Simulation summary

GdLuV2O8 [I-4m2]
functional: r2SCAN meta-GGA
m_e* (∥ ab): 1.4 m₀
electron effective mass along the c axis: 0.99 m₀

Rb2ZnPu3O12 [R-3m]
functional: r2SCAN meta-GGA
m_e* (∥ ab): 19 m₀

Cs3Tl3CuBr8 [C2/m]
functional: r2SCAN+rVV10
conduction-band effective mass along b: 31 m₀
electron effective mass at 4° from the a axis: 34 m₀

Na5LuMo4O16 [I41/a]
functional: r2SCAN meta-GGA
m_e* (∥ ab): 3.5 m₀
electron effective mass along the c axis: 7.1 m₀

C14H12N2O6 [P2_1/c]
functional: r2SCAN+rVV10
electron effective mass at 2° from the normal to the ab plane: 4.1 m₀
electron effective mass at 2° from the a axis: 13 m₀
conduction-band effective mass along b: 28 m₀

NaPb2LaCl8 [P2/m]
functional: r2SCAN+rVV10
conduction-band effective mass along b: 0.64 m₀
electron mass 8° off the c-axis: 2.0 m₀
effective mass of electrons at an angle of 8° to the normal of the (100) plane: 17 m₀

ilmenite-type magnesium metagermanate [R-3]
functional: r2SCAN meta-GGA
m_e* (∥ ab): 0.35 m₀
electron effective mass along the c axis: 0.40 m₀

gadolinium orthogallate [Pnma]
functional: r2SCAN meta-GGA
m_e* along a: 0.46 m₀
conduction-band effective mass along b: 0.57 m₀
electron effective mass along the c axis: 0.60 m₀

Ac3Al2MoO9 [P-3m1]
functional: r2SCAN+U
m_e* (∥ ab): 0.49 m₀
electron effective mass along the c axis: 0.46 m₀

CeMgTcN3 [P2_1/m]
functional: r2SCAN meta-GGA
electron effective mass at 18° from [10−1]: 1.3 m₀
conduction-band effective mass along b: 2.2 m₀
electron effective mass at 4° from [101]: 3.5 m₀

C20H14ClN [P-1]
functional: r2SCAN+rVV10
electron effective mass at 3° from the a axis: 4.0 m₀
electron effective mass at 7° from [011]: 23 m₀

Ba2BiFeSe5 [Pnma]
functional: r2SCAN+rVV10
conduction-band effective mass along b: 1.9 m₀
electron effective mass along the c axis: 6.2 m₀
m_e* along a: 16 m₀

ZnSnP2O7 [P-1]
functional: r2SCAN meta-GGA
electron effective mass at 20° from [1−1−1]: 0.65 m₀
electron effective mass at 5° from [01−1]: 3.5 m₀
electron effective mass at 9° from [111]: 4.4 m₀

C22H18O8 [P-1]
functional: r2SCAN+rVV10
electron effective mass at 4° from the a axis: 2.0 m₀
electron effective mass at 8° from [111]: 6.6 m₀
electron effective mass at 12° from [01−1]: 31 m₀

K2PdTe3O12 [R-3m]
functional: r2SCAN meta-GGA
m_e* (∥ ab): 1.1 m₀
electron effective mass along the c axis: 2.3 m₀

C10H7ClN4 [P-1]
functional: r2SCAN+rVV10
m_e* along a: 3.0 m₀
electron mass 4° off the c-axis: 20 m₀
m_e* at 4° from the (010) plane normal: 36 m₀